First-principles data

Formula  Symmetry  Case  Theory  Remark  Result
(010)-oriented LuHOSe surface  P2_1/m  7.8-Å-thick slab  HSE06  -  conduction band minimum below the vacuum level 1.96 eV
FeNi5Ga2  I4/mmm  -  r²SCAN  -  calculated Eg 0.00 eV
K6AsBi  P-6m2  (11-20) surface, 5.9 Å film  HISS  -  calculated minimum vertical band gap 0.440 eV
CaRuCuSi2  -  (100)-oriented slab, around 8 angstroms thick, outermost calcium swapped out for strontium  BLYP  -  work function 2.85 eV
Ti2NbGe  P2_1/m  -  r²SCAN+D3(BJ)-ATM  -  electronic density of states near the Fermi level (within about 0.4 eV) 0.766 states/eV per atom; alloy formation enthalpy from the Cmcm parent compounds Ti3Ge and Nb3Ge 17.01 meV per atom
Hf3Si  Pm-3n  Zr atom occupying a Hf lattice site (ZrHf), site fraction 1/24  GGA-PBEsol  -  energy of substitution -0.15 eV
(11-20)-oriented Ba2TlPCl2 surface  P-6m2  6.7-Å-thick slab  LDA  doubtful: it includes the strain energy of another functional's geometry  specific surface energy 0.48 J m-2
MnFe4Co  P3m1  -  GGA-PBEsol  -  electronic density of states near the Fermi level (within about 0.2 eV) 1.263 states/eV per atom; isotropic shear modulus μ (Hill approximation) 187.7 GPa; isotropic Young's modulus in the Voigt–Reuss–Hill (VRH) scheme 470.4 GPa; C11 577.0 GPa; C12 201.1 GPa; C13 163.9 GPa